DFT results

With r2SCAN, we obtain for Hf₄NbWAl₆ (C2/m) a mean distance from the Hf site to its 12 nearest neighbours of 2.936 Å.